Computed values

Pr5B2C5 in P4/ncc
functional: DFT (r2SCAN)
L* value: 63
CIELAB a*: 2
CIELAB b*: 2
C*: 3

RhIrSe6 in P-1, No. 2
functional: DFT (r2SCAN)
L* value: 75
CIELAB a*: 0.00
CIELAB b*: 1
C*: 1

CaLaNi8C2 in P6/mmm, No. 191
functional: DFT (r2SCAN)
L* value: 80
CIELAB a*: -1
CIELAB b*: 3
C*: 3

SrPdZn2 in R3m
functional: DFT (r2SCAN)
L* value: 84
CIELAB a*: -1
CIELAB b*: 12
C*: 12

Sr2MgCu6Zn in C2/m, No. 12
functional: DFT (r2SCAN)
L* value: 87
CIELAB a*: -2
CIELAB b*: 12
C*: 12

NbW3S8 in Pmm2, No. 25
functional: r2SCAN+rVV10
L* value: 64
CIELAB a*: 2
CIELAB b*: -7
C*: 7

Y4Co7Si6 in Im-3m, No. 229
functional: DFT (r2SCAN)
L* value: 79
CIELAB a*: -1
CIELAB b*: 10
C*: 10

Y2NiTe in R3m
functional: r2SCAN+rVV10
L* value: 66
CIELAB a*: 5
CIELAB b*: -3
C*: 6

ScMgCo in I4mm, No. 107
functional: DFT (r2SCAN)
L* value: 77
CIELAB a*: 0.00
CIELAB b*: 5
C*: 5

Cu2Au7Al2 in Immm, No. 71
functional: DFT (r2SCAN)
L* value: 85
CIELAB a*: 1
CIELAB b*: 15
C*: 15

La6BiAs3P2 in C2/m, No. 12
functional: r2SCAN+rVV10
L* value: 63
CIELAB a*: 2
CIELAB b*: -2
C*: 3

Co4Cu in I4/m, No. 87
functional: DFT (r2SCAN)
L* value: 82
CIELAB a*: 2
CIELAB b*: -1
C*: 2